Computed values

## orthorhombic BiCsKMg2Sb (space group Aem2)
optPBE-vdW results
E_f: -0.58 eV atom⁻¹

## tetragonal Cu9GeHg2 (space group P4/mmm)
r²SCAN+SOC results
E_f: 0.07 eV atom⁻¹